With r2SCAN+rVV10, we obtain for the cubic NiMnSb(110)/tetragonal XeIF7(112) interface a shortest nearest-neighbor distance across the interface of 1.87 Å and an interface dipole barrier of -2.01 eV. Calculations on the monoclinic NbAs2(20-1)/cubic BaO(100) interface with r2SCAN+rVV10 yield a shortest nearest-neighbor distance across the interface of 3.27 Å and an interface dipole barrier of 1.72 eV. With r2SCAN+rVV10, we obtain for the perovskite Ti3AlC(100)/orthorhombic PdP2O6(010) interface a shortest nearest-neighbor distance across the interface of 1.98 Å. With r2SCAN+rVV10, we obtain for the rhombohedral Bi4Se3(0001)/tetragonal SnO2(101) interface a shortest nearest-neighbor distance across the interface of 2.63 Å and an interface dipole barrier of -1.49 eV. Calculations on the orthorhombic Ca2SiO4(010)/benitoite-type BaTiSi3O9(11-20) interface with r2SCAN+rVV10 yield a shortest nearest-neighbor distance across the interface of 1.64 Å and an interface dipole barrier of -2.27 eV. With r2SCAN+rVV10, we obtain for the rhombohedral PdCoO2(0001)/tetragonal TmOI(001) interface, lattice match 2 a shortest nearest-neighbor distance across the interface of 2.55 Å and an interface dipole barrier of 0.878 eV. With r2SCAN+rVV10, we obtain for the hexagonal VP(10-10)/cubic BAs(100) interface, lattice match 2 a shortest nearest-neighbor distance across the interface of 1.95 Å and an interface dipole barrier of -0.490 eV. Calculations on the hexagonal Hf2S(0001)/orthorhombic InVO4(010) interface with r2SCAN+rVV10 yield a shortest nearest-neighbor distance across the interface of 2.05 Å and an interface dipole barrier of -1.80 eV. Calculations on the cubic LaS(100)/hexagonal WS2(0001) interface with r2SCAN+rVV10 yield a shortest nearest-neighbor distance across the interface of 3.09 Å and an interface dipole barrier of -2.36 eV. Calculations on the fcc Al(111)/trigonal Se(10-10) interface with r2SCAN+rVV10 yield a shortest nearest-neighbor distance across the interface of 2.31 Å and an interface dipole barrier of -0.783 eV. With r2SCAN+rVV10, we obtain for the orthorhombic Cs2Se3(010)/cubic Si(100) interface a shortest nearest-neighbor distance across the interface of 2.25 Å and an interface dipole barrier of -2.73 eV. Calculations on the antifluorite Rh2P(110)/orthorhombic CaZrO3(100) interface with r2SCAN+rVV10 yield a shortest nearest-neighbor distance across the interface of 2.04 Å and an interface dipole barrier of 0.653 eV. Calculations on the hexagonal Ta2AlC(0001)/cubic ZnS(110) interface with r2SCAN+rVV10 yield a shortest nearest-neighbor distance across the interface of 2.50 Å and an interface dipole barrier of 1.24 eV. Calculations on Pm-3m TiRu(110) on P63mc AlN(11-20) with r2SCAN+rVV10 yield a shortest nearest-neighbor distance across the interface of 1.98 Å and an interface dipole barrier of 0.788 eV. Calculations on the tetragonal Sn(100)/cubic C(111) interface with r2SCAN+rVV10 yield a shortest nearest-neighbor distance across the interface of 2.32 Å. Calculations on the cubic Fe(110)/hexagonal CdSe(11-20) interface with r2SCAN+rVV10 yield a shortest nearest-neighbor distance across the interface of 2.39 Å and an interface dipole barrier of 0.526 eV.